First-principles data

tetragonal Mn3Os3Ga2 (P-4m2) by DFT (r2SCAN) => μ_0M (r2SCAN) 0.00 T
orthorhombic Hf2FeAl3 (Pmna) by DFT (r2SCAN) => μ_0M (r2SCAN) 0.00 T